HISS predicts that LaBr2I (space group Cmcm) (remark: doubtful: it relaxed to a cell whose proportions differ from the given one's by over 8%) has an elastic Debye temperature of 117.0 K.